LDA predicts that TaC in No. 194 (initial structure: wurtzite) has a calculated band gap of 0.00 eV.